Computed values

| Crystal | Space group | System | Method | Work function φ [eV] |
|---|---|---|---|---|
| NbAs2 (niobium diarsenide) | C2/m | (40-1) surface plane | DFT (r2SCAN) | 5.0 |